r2SCAN meta-GGA gives a Te_O center in baddeleyite (ZrO2) (charge +2, on the O site with 3 Zr at 2.05 to 2.16 Å, atom: Zr with 6 O at 2.03 to 2.29 Å and 1 Te at 2.63 Å, 2.5 Å from the defect) a ground-state partial charge on zirconium from Bader analysis of 2.47 e and a change in Zr Bader charge relative to the perfect crystal of -0.19 e.